Formula; Symmetry; Case; Theory; Remark; Result
Al4Sb3As; P-43m; In on Al's site, an ordered alloy, with the pure elements as reservoirs; hybrid DFT (HSE06); not checked against measurements; "energy of defect formation with the Fermi level at the gap centre 0.31 eV; equilibrium charge state for a mid-gap Fermi level 0.00 e; formation energy E_f of the defect with charge 0 for a Fermi level at the top of the valence band 0.31 eV"
ferroelectric orthorhombic hafnia; -; Zr_{Hf}-Si_{Hf} associate, charge -1, spin 1/2, about C1 symmetry, nucleus: Si with 3 O at 1.68 to 1.71 Å, part of the defect and with the most spin; PBEsol on HSE06 geometries; "the electron may be partly the host's own; the isotropic part lacks core polarization"; "A_iso(²⁹Si) -1630 MHz; b(²⁹Si) (A∥ = a + 2b) -51.6 MHz"
w-aluminum nitride; -; Re_{Al} center, total spin moment of 1 μB in the +3 charge state and 2 μB in the +2 charge state; HISS + one-dimensional multiphonon theory with HSE06 coupling; "other routes probably dominate; the repulsion is overstated; such values missed their lab check badly, and real capture can be far faster"; direct non-radiative multiphonon capture cross-section for holes at 300 K, defect initially in charge state +2 2.9e-24 cm²
amorphous In2O3; -; "O atom (bonded to 4 In; 3.37 Å from the defect) at an O vacancy holding one H (charge +1; as H on metal; the missing O was bonded to 4 In; nearest metals In at 2.0 Å, In at 2.4 Å, In at 2.5 Å, In at 2.6 Å and In at 3.4 Å)"; LAK on r2SCAN geometries; "such values missed their lab check; a learned potential made the glass; the sign means little, as η is near 1"; ¹⁷O quadrupole coupling C_Q (eQV_zz/h) -1.22 MHz
B/P co-doped amorphous silica (3 B and 2 P per 14 Si, Si28B6P4O75 supercell); -; reaction B-O + H2S → B-SH + H-O of one molecule with one B-O bond, for cleavage of an individual 1.37 Å B–O bond chosen for a low-lying transition state, target B bearing 3 O, departing O shared by 1 B and 1 Si, bridging angle 118°; PBE0-D3(BJ) on r2SCAN+rVV10 geometries; "the same calculation in r2SCAN+rVV10 missed its lab check on reaction energies; the glass is a bond-switching model; the attacked bond doesn't fully break"; overall reaction energy from the free gas molecule and guest-free glass to the product (negative if downhill) 0.69 eV
bare Ru(0001) surface; -; "band of the skeletal bend at C bonded to two C and O (mixed with the rock of CH3 bonded to C; the 2nd highest in wavenumber of 4 such; 2 modes per cell) at the reacting site after the step Cu(acac)2 → Cu(acac)* + acac*, cell area 1.0 nm²"; r2SCAN+rVV10; "such values missed their lab check in r2SCAN+rVV10; the product may have lower forms"; "intensity-weighted harmonic frequency ΣI_iω_i/ΣI_i 508 cm⁻¹; harmonic frequency of the deuterated isotopologue (D replacing H) 467 cm⁻¹"
clean InP(110) surface; -; "reaction Zn(C2H5)2(g) → ZnC2H5* + C2H5* (dissociative adsorption; ZnC2H5 goes to the P atom and C2H5 to the In atom) at two bonded surface atoms (bare In and bare P), 1.47 nm² supercell"; transition-state theory on rev-vdW-DF2//r2SCAN+rVV10; "r2SCAN+rVV10 missed its lab check on barriers; a lower path may exist"; "log10(k/s⁻¹) from the adsorbed state at 400 °C 10.5; log10(k/s⁻¹) from the adsorbed state at 550 °C 10.9; log10(k/s⁻¹) from the adsorbed state at 700 °C 11.2"
adsorbed CH3CHO on Pt(111); -; -; rev-vdW-DF2; this method missed its lab check on binding energies; "adsorption Gibbs free energy ΔG_ads(T, p) at T = 200 °C and p = 10 Pa, harmonic approximation 0.78 eV; adsorption Gibbs free energy ΔG_ads(T, p) at T = 300 °C and p = 10 Pa, harmonic approximation 1.05 eV; adsorption Gibbs free energy ΔG_ads(T, p) at T = 400 °C and p = 10 Pa, harmonic approximation 1.33 eV"
hydroxylated α-Al2O3(0001), with 15.3 bridging OH per nm²; -; band of the Al-O stretch of OH bonded to two Al (one mode per cell) at the reacting site after the step O-H* + RuCp2 → O-Ru(C5H5)* + CpH, 1.4 nm² cell; r2SCAN+rVV10; "such values missed their lab check in r2SCAN+rVV10; the product may have lower forms; less sure, as it couples to atoms that were held"; harmonic frequency 628 cm⁻¹
Ti2AlC; P63/mmc; migration of the N interstitial, (001) in-plane diffusion, highest-lying saddle configuration, nitrogen neighboured by 1 Al and 2 Ti; DFT (r2SCAN); -; "ħω of N (softer of two modes perpendicular to the path, fixed host) 52 meV; vibrational quantum of N for the higher of two modes orthogonal to the reaction coordinate (rigid host) 92 meV"
amorphous SiO2 with 4.1 OH per nm²; -; "band of the O-H stretch of hydrogen-bonded OH bonded to Si (the lower in wavenumber of 2 such; one mode per cell) at the reacting site before the step O-H* + O-Hf(OH)3* → (O)2Hf(OH)2* + H2O (earlier: HfCl4 binds at O-H and loses Cl as HCl, then H2O replaces the grafted group's Cl with OH, releasing HCl (three times)), 1.5 nm² cell"; rev-vdW-DF2; one small patch, and a learned potential made the glass; mean bond distance of the stretching bonds 1.008 Å
the reaction OCFO* → CFO* + O* on Cu(111); -; -; harmonic transition-state theory on optB88-vdW//rev-vdW-DF2; the same calculation in rev-vdW-DF2 missed its lab check on barriers; "log10 kf(200 °C) in s⁻¹ -7.8; log10 kf(300 °C) in s⁻¹ -4.2; log10 kf(400 °C) in s⁻¹ -1.8; log10 of the reverse rate constant in s⁻¹ at 300 °C, per site at unit coverages 6.6"
SnF4(s); I4/mmm; etch reaction SnF4(s) + 2 PEt3(g) → SnF4(PEt3)2(g); HSE06-D3(BJ)//r2SCAN+rVV10; only r2SCAN+rVV10 has a lab check's verdict; overall reaction energy per atom removed -1.14 eV
4H-silicon carbide; -; Cl_{C} center, 4H polytype, C(h) site, neutral charge state, 1 unpaired electron, defect concentration 1×10²⁰ cm⁻³; r2SCAN + T-matrix and Boltzmann transport; "this method missed its lab check; leaves out scattering by the defect's spin or reorientation"; "average rate of phonon scattering by defects at 2 THz from bond-stiffness changes alone 0.14 ns⁻¹; average rate of phonon scattering by defects at 3 THz from bond-stiffness changes alone 0.88 ns⁻¹; average rate of phonon scattering by defects at 4 THz from bond-stiffness changes alone 3.6 ns⁻¹; average rate of phonon scattering by defects at 6 THz from bond-stiffness changes alone 38 ns⁻¹; average rate of phonon scattering by defects at 8 THz from bond-stiffness changes alone 160 ns⁻¹; average rate of phonon scattering by defects at 12 THz from bond-stiffness changes alone 120 ns⁻¹"
interstitial O near the interfaces of HfO2 over SiO2 on Si(001); -; 2.0 Å into the amorphous SiO2 from interface 2, the first interface of SiO2 with HfO2, bonded to 2 Hf + 1 Si at charge -2, Fermi level at the VBM of Si, against O2 molecules; hybrid DFT (HSE06); "one site in one model; the defect moves or rebonds away from this site; not checked against measurements"; E_f (q = -2) -1.90 eV
acid ionization of [Ag(C2H3O2)(H2O)2] to [Ag(C2H3O2)(OH)]⁻ and H⁺ with loss of H2O in aqueous solution; -; ligand, in any protonation state: acetate; DLPNO-CCSD(T)/CBS//B3LYP-D4 plus ωB97M-V/SMD solvation with no outer waters and a literature proton hydration energy; "the same calculation in ωB97M-V/SMD missed its lab check; the method's mean absolute error on like measurements is 4.4 log units"; acid dissociation exponent at 25 °C 10.1